At the PET-OMAD-S (machine-learned potential) level, La2PtZnSi2 [P-6m2] shows a formation energy from the elements of -0.9 eV atom⁻¹. According to PBEsol, Hf2TiNbN [P4/mmm] has a formation energy from the elements of -0.8 eV atom⁻¹. According to HSE06+D3(BJ), Zr3S4Se2 [P3m1] (remark: doubtful: it includes the strain energy of another functional's geometry) has a formation energy from the elements of -1.7 eV atom⁻¹. At the RPA@r2SCAN level, NaMgBO3 [P-1] shows a formation energy from the elements of -2.7 eV atom⁻¹.